Within r2SCAN, neutral sodium on the zinc site (Na$_{\mathrm{Zn}}$) in Na$_{2}$ZnTaO$_{4}$ (P$\bar{6}$m2) (32-atom host supercell) is found to have a density of states within about 0.4 eV of the Fermi level of 0.096 states/eV per atom.
The (0001) facet of α-Ga$_{2}$O$_{3}$ (R$\bar{3}$c) (6.7 Å thick) was studied in HSE06@PBE, where its electron affinity equals 3.47 eV. When Ga2O3 (C2/m) is measured, the electron affinity is 4 eV (approximate).